First-principles data

formula	case	functional	remark	log10 of the zero-point-corrected reverse rate per second (at 125 °C)	log10 of the zero-point-corrected reverse rate per second (at 400 °C)
a Si dangling bond (backed by two N and one O) near the interface of Si4O5N2 on Si(001)	4.1 Å into the amorphous Si4O5N2 from interface 1, total charge 0, reaction: Si-H + HF → Si-F + H2	HISS + transition-state theory with a kT/h prefactor	one path at one site in one model; an end point may not be fully relaxed; more than one step, with one saddle converged; the path dips below its end; the products have a lower arrangement; not checked against measurements	-13.3	-2.4
oxygen atom at a regular site near the amorphous Al2O3/amorphous InGaZn4O7 interface	5.1 Å into the amorphous Al2O3 from interface 2, total charge +1, reaction: O-H → H on another O, sought towards the channel's middle	r²SCAN + transition-state theory with a kT/h prefactor	one path at one site in one model; the products have a lower arrangement; not checked against measurements	6.7	9.4
a Si dangling bond (backed by two Si and one O) near the interface of HfSiO4 on Si(001)	0.6 Å into the Si from interface 2, the lower (001) face of Si against HfSiO4, total charge 0, reaction: Si-H → bare Si + H in a nearby bond	r²SCAN + transition-state theory with a kT/h prefactor	one path at one site in one model; the products have a lower arrangement; the same calculation in HSE06 missed its lab check	7.0	9.6
an N vacancy near the interface of Al2O3 on Al0.25Ga0.75N(0001)	4.0 Å into the Al0.25Ga0.75N from interface 1, the Ga face, (0001), of Al0.25Ga0.75N against Al2O3, total charge +2, reaction: H in the N vacancy → the vacancy + H on a nearby anion	HISS + transition-state theory with a kT/h prefactor	one path at one site in one model; the products have a lower arrangement; not checked against measurements	3.3	7.5
near-interface oxygen vacancy in a-HfO2/a-InGa3Zn2O8	5.5 Å into the amorphous HfO2 from interface 2, total charge 0, reaction: the O vacancy + H2 → 2 H on its cations	RPBE + transition-state theory with a kT/h prefactor	one path at one site in one model; the H2 is bound to the site; may include a change elsewhere in the stack; more than one step, with one saddle converged; a lower spin state wasn't relaxed; not checked against measurements	-9.3	0.0
near-interface N vacancy in Al2O3/GaN(0001)	4.1 Å into the GaN from interface 1, the Ga face, (0001), of GaN against Al2O3, total charge +2, reaction: H in the N vacancy → the vacancy + H on a nearby anion	HISS + transition-state theory with a kT/h prefactor	one path at one site in one model; the products have a lower arrangement; not checked against measurements	0.7	5.9
regular O atom near the interface between a-Al2O3 and the bixbyite-structure In2O3(001) beneath it	5.1 Å into the amorphous Al2O3 from interface 2, total charge +1, reaction: O-H → H on another O, sought towards the channel's middle	HSE06 + transition-state theory with a kT/h prefactor	one path at one site in one model; not checked against measurements	9.9	11.4
a Ge dangling bond (backed by two Si and one Ge) near the interface of SiO2 on relaxed Si0.5Ge0.5(001)	0.5 Å into the Si0.5Ge0.5 from interface 2, total charge 0, reaction: Ge• + H2 → Ge-H + H	LC-ωPBE + transition-state theory with a kT/h prefactor	one path at one site in one model; the released atom ends up bonded, not free; the same calculation in HSE06 missed its lab check	-4.6	2.8
Ge dangling bond backed by two Si and one Ge near the interface of SiO2 on relaxed Si0.25Ge0.75(001)	1.4 Å into the Si0.25Ge0.75 from interface 1, total charge +1, reaction: Ge-H + H in a bond of the channel → bare Ge + H2	r²SCAN + transition-state theory with a kT/h prefactor	one path at one site in one model; the same calculation in HSE06 missed its lab check	2.5	7.0
Si dangling bond bonded to two Si atoms and one O atom near the SiO2/strained Si0.75Ge0.25(001) interface, Si0.75Ge0.25 at the in-plane lattice constant of Si	0.7 Å into the Si0.75Ge0.25 from interface 2, total charge +1, reaction: Si-H → bare Si + H in a nearby bond	HSE06 + transition-state theory with a kT/h prefactor	one path at one site in one model; this method missed its lab check	4.1	8.0
a Ga dangling bond (backed by two As and one O) near the interface of Al2O3 on Ga-terminated GaAs(001)	0.5 Å into the GaAs from interface 2, the lower cation-terminated (001) face of GaAs against Al2O3, total charge 0, reaction: Ga• + HF → Ga-F + H	LC-ωPBE + transition-state theory with a kT/h prefactor	one path at one site in one model; the released atom ends up bonded, not free; not checked against measurements	-1.3	4.7
dangling bond on an N atom bonded to two Ga and one Al, near SiO2/polar-Al0.25Ga0.75N interfaces	0.8 Å into the Al0.25Ga0.75N from interface 2, the N face, (000-1), of Al0.25Ga0.75N against SiO2, total charge 0, reaction: N• + H2 → N-H + H	HISS + transition-state theory with a kT/h prefactor	one path at one site in one model; not checked against measurements	3.5	7.6